{"formula": "Ni4CoMn3", "sg": "#123", "case": "+3% (001) biaxial strain", "xc": "TASK", "density of states within about 0.2 eV of the Fermi level [states/eV per atom]": 0.486, "spin polarisation near the Fermi level [%]": -46.22, "largest spin moment on one atom [μB]": 3.731}
{"formula": "AlW2C", "sg": "#194", "case": "+2.25% shear, axes [11-20] and [0001]", "xc": "hybrid DFT (HSE06)", "density of states within about 0.2 eV of the Fermi level [states/eV per atom]": 0.417, "energy relative to the unstrained cell [meV/atom]": 3.079, "shear stress [GPa]": 3.266}
{"formula": "Ag2AuTe2", "sg": "#12", "xc": "DFT-PBEsol", "density of states within about 0.2 eV of the Fermi level [states/eV per atom]": 0.291}
{"formula": "η2-CuAl", "sg": "#12", "case": "+0.75% (001) biaxial strain", "xc": "DFT (r2SCAN)", "density of states within about 0.2 eV of the Fermi level [states/eV per atom]": 0.197, "energy relative to the unstrained cell [meV/atom]": 1.061, "mean in-plane stress, positive in tension [GPa]": 1.787}
{"formula": "Cu4Pd5", "sg": "#139", "case": "+2% (100) biaxial strain", "xc": "AM05", "density of states within about 0.2 eV of the Fermi level [states/eV per atom]": 0.818}
{"formula": "Co2C", "sg": "Pnnm", "xc": "DFT-PBEsol", "density of states within about 0.2 eV of the Fermi level [states/eV per atom]": 0.933}
{"formula": "Fe3Co3Cu4", "sg": "P3m1", "xc": "HSE12s", "density of states within about 0.2 eV of the Fermi level [states/eV per atom]": 0.354, "spin polarisation near the Fermi level [%]": -37.78, "largest spin moment on one atom [μB]": 3.247}
{"formula": "Al2Zr5Si3", "sg": "#166", "xc": "MS1", "density of states within about 0.2 eV of the Fermi level [states/eV per atom]": 0.481}
{"formula": "Al4Co5", "sg": "I4/mmm", "case": "on the lattice of Fe4Co5", "xc": "optB88-vdW", "density of states within about 0.2 eV of the Fermi level [states/eV per atom]": 1.047, "largest spin moment on one atom [μB]": 0.943}
{"formula": "Cu3Al5", "sg": "C2/m", "xc": "DFT (r2SCAN)", "density of states within about 0.2 eV of the Fermi level [states/eV per atom]": 0.309}
{"formula": "Ca2TiSnPN3", "sg": "Pm", "case": "-2.4% biaxial strain in the (001) plane", "xc": "DFT-PBEsol", "density of states within about 0.2 eV of the Fermi level [states/eV per atom]": 0.109, "energy relative to the unstrained cell [meV/atom]": 11.57, "mean in-plane stress, positive in tension [GPa]": -5.103}
{"formula": "CaFeIrGe2", "sg": "I-4m2", "xc": "PBEsol+SOC", "density of states within about 0.2 eV of the Fermi level [states/eV per atom]": 0.719, "largest spin moment on one atom [μB]": 0.886, "largest orbital moment on one atom, in size [μB]": 0.013}
{"formula": "Al5Co4Ru", "sg": "#65", "xc": "DFT-PBEsol", "density of states within about 0.2 eV of the Fermi level [states/eV per atom]": 0.300}
{"formula": "MoHfCN", "sg": "#156", "xc": "r²SCAN-L", "density of states within about 0.2 eV of the Fermi level [states/eV per atom]": 0.381}
{"formula": "Ga4Fe5Mn", "sg": "#123", "case": "+2.25% shear, axes [100] and [001]", "xc": "hybrid DFT (HSE06)", "remark": "doubtful: it relaxed to a cell whose proportions differ from the given one's by over 8%", "density of states within about 0.2 eV of the Fermi level [states/eV per atom]": 0.260, "spin polarisation near the Fermi level [%]": -11.42, "largest spin moment on one atom [μB]": 4.028, "energy relative to the unstrained cell [meV/atom]": 10.01, "shear stress [GPa]": 0.911}
{"formula": "In2CuCo2", "sg": "#139", "xc": "PBEsol+SOC", "density of states within about 0.2 eV of the Fermi level [states/eV per atom]": 0.890, "largest spin moment on one atom [μB]": 1.493, "largest orbital moment on one atom, in size [μB]": 0.075}
{"formula": "La2YBiTe2", "sg": "Imm2", "case": "-1.2% uniaxial strain along [001]", "xc": "DFT (LDA)", "density of states within about 0.2 eV of the Fermi level [states/eV per atom]": 0.512}
{"formula": "VMgN2", "sg": "#194", "xc": "MS2", "density of states within about 0.2 eV of the Fermi level [states/eV per atom]": 0.166, "spin polarisation near the Fermi level [%]": -66.16, "largest spin moment on one atom [μB]": 0.884}
{"formula": "A15 V3Si", "sg": "Pm-3n", "case": "+1.5% shear strain between [110] and [001]", "xc": "DFT-PBEsol", "density of states within about 0.2 eV of the Fermi level [states/eV per atom]": 1.505, "energy relative to the unstrained cell [meV/atom]": 0.529, "shear stress [GPa]": 1.007}
{"formula": "Al5CuAg2", "sg": "#65", "xc": "DFT (r2SCAN)", "density of states within about 0.2 eV of the Fermi level [states/eV per atom]": 0.320}
{"formula": "Zn5NiTi2", "sg": "#139", "case": "+1% (110) biaxial strain", "xc": "AM05", "density of states within about 0.2 eV of the Fermi level [states/eV per atom]": 0.683}
{"formula": "MoRu2TiN4", "sg": "#164", "case": "under 3 GPa", "xc": "BLYP", "density of states within about 0.2 eV of the Fermi level [states/eV per atom]": 0.823}
{"formula": "CuAuBa2P2", "sg": "#187", "case": "under 6 GPa", "xc": "DFT-PBEsol", "density of states within about 0.2 eV of the Fermi level [states/eV per atom]": 0.168}
{"formula": "ZnCuPtSc", "sg": "#216", "xc": "DFT (r2SCAN)", "density of states within about 0.2 eV of the Fermi level [states/eV per atom]": 0.471, "mean Fermi velocity [10⁵ m/s]": 6.755}